First-principles data

Within HSEsol, Hf₂Zr₃C₂N₃ (space group I4/mmm) is found to have a density of states within about 0.2 eV of the Fermi level of 0.205 states/eV per atom.
Nb₄B₂SnS (112̄0) (space group P6̄m2) (thickness t = 8.2 Å) was studied in r2SCAN+SOC, where its density of states within about 0.2 eV of the Fermi level equals 0.563 states/eV per atom.
Within HSE, Rh₃Cu (100) (space group I4/mmm) (thickness t = 5.6 Å) (remark: doubtful) is found to have a density of states within about 0.2 eV of the Fermi level of 0.809 states/eV per atom.
Within HSE, the (100) surface of WRh2Cu (space group I4/mmm) (7.7 Å film) is found to have a density of states within about 0.2 eV of the Fermi level of 0.713 states/eV per atom.
Zr₂PtNi₂ (100) (space group P4/mbm) (thickness t = 10.3 Å) was studied in HSE, where its density of states within about 0.2 eV of the Fermi level equals 0.478 states/eV per atom.
Within HSE, VW (110) (space group Fd3̄m) (thickness t = 8.7 Å) is found to have a density of states within about 0.2 eV of the Fermi level of 0.731 states/eV per atom.
Zr₄InGeN₂ (space group P6̄m2) was studied in HSE, where its density of states within about 0.2 eV of the Fermi level equals 0.337 states/eV per atom.
Within LDA, PtCu₂Al (010) (space group C2/m) (thickness t = 8.3 Å) (remark: doubtful) is found to have a density of states within about 0.2 eV of the Fermi level of 0.386 states/eV per atom.